Simulation summary

LAK on r²SCAN geometries run on InGaZnO4 in a low-density amorphous state at 5.24 g/cm³, O atom (neighbours Zn at 1.99 Å (which has 4 O), In at 2.14 Å (4 O), In at 2.16 Å (4 O), In at 2.38 Å (6 O); 2.74 Å from the defect) at an O vacancy (charge +1; the missing O was bonded to 2 In and 2 Zn; nearest metals In at 2.2 Å, Zn at 2.4 Å, In at 2.5 Å, Zn at 2.6 Å and Ga at 3.7 Å) (remark: not checked against measurements; a learned potential made the glass; this form is never the stable one in HSE06) finished: isotropic ¹⁷O hyperfine coupling = -63.3 MHz, principal ¹⁷O hyperfine value (smallest in size) = -54.9 MHz, principal ¹⁷O hyperfine value (middle in size) = -55.2 MHz, principal ¹⁷O hyperfine value (largest in size) = -79.9 MHz
transition-state theory on HSE06-D3(BJ)//r²SCAN+rVV10 run on dehydrated surface of amorphous SiO2 bearing strained, exposed Si centers and 1.4 free OH groups per square nanometer, reaction SiHCl3 → SiCl3* + H*, 1.45 nm² slab cell, gas phase at 10 Pa (remark: r2SCAN+rVV10 missed its lab check on sticking probabilities; one patch of a glass that a learned potential made; the product can fall back, so it assumes a further step that takes 1 s; the slab has a lower form) finished: log10 of the net rate per site in s⁻¹, ignoring competing reactions (150 °C) = -1.6, log10 of the net rate per site in s⁻¹, ignoring competing reactions (250 °C) = -1.3, log10 of the net rate per site in s⁻¹, ignoring competing reactions (350 °C) = -1.2, log10 of the net rate per site in s⁻¹, ignoring competing reactions (450 °C) = -2.0